formula & system & method & remark & isotropic ⁷³Ge hyperfine constant [MHz] & ⁷³Ge anisotropic hf coupling A_aniso (A∥ = A_iso + 2A_aniso) [MHz] \\
\hline
Ge-I & vanadium at an interstitial site, at the measured lattice, charge +2, spin 3/2, about Td symmetry, nucleus: Ge with 4 Ge at 2.44 to 2.52 Å and 1 V at 2.58 Å, 2.58 Å from the atom with the most spin, mean of 4 alike & HSE & the isotropic part lacks core polarization & 4.88 & 0.25 \\
sapphire (Al2O3) & Ge_Al–Zn_Al complex, charge -1, spin 1/2, about C3 symmetry, nucleus: Ge with 6 O at 1.99 to 2.07 Å, part of the defect and with the most spin & HSE & this charge is never the stable one; the isotropic part lacks core polarization & -1574 & -3.29 \\
α-quartz GeO2 & F_O–H_i complex, charge +1, spin 1/2, about C1 symmetry, nucleus: Ge with 3 O at 1.76 to 1.94 Å, part of the defect and with the most spin & DD-PBE0 on HSE06 geometries & this charge is never the stable one; the isotropic part lacks core polarization & -888 & -17.8 \\
α-GaN & Ca_Ga–Ge_Ga complex, charge +1, spin 1/2, about C1 symmetry, nucleus: Ge with 4 N at 1.83 to 1.89 Å, part of the defect, 4.92 Å from the atom with the most spin & DD-PBE0 on HSE06 geometries & the isotropic part lacks core polarization & 0.13 & -0.02 \\